DFT results

CSe2 [Cmce] / HSE06+D3 / E − E(P42/mnm) -12.99 meV/atom
In₃Rh [No. 62] / HSE06 hybrid DFT (remark: doubtful: it includes the strain energy of another functional's geometry) / E − E(P42/mnm) 35.49 meV/atom
dry ice (CO₂) / r2SCAN meta-GGA (remark: doubtful: it includes the strain energy of another functional's geometry) / E − E(P42/mnm) -7.89 meV/atom
wurtzite HgTe [No. 186] / HSE06 hybrid DFT / E − E(P42/mnm) -33.42 meV/atom
rock salt BeO / PBEsol+D3(BJ) (remark: doubtful: it includes the strain energy of another functional's geometry) / E − E(P42/mnm) 199.1 meV/atom